{"compound": "α-cristobalite SiO2(101) with 4.9 single silanols per nm²", "system": "C atom (in a molecule with no bond to the surface; bonded to 2 H, N and C; one of 4 alike) of intact adsorbed Hf(NEtMe)4, coverage 0.61 per nm²", "method": "r2SCAN ΔSCF on r2SCAN+rVV10 geometries", "remark": "its lab check passed, but had no case like this; at best metastable, as a reacted form is lower", "C 1s core-electron binding energy (CEBE) from the adsorbate-free substrate's vacuum level on a scale anchored to one measured line [eV]": 290.91}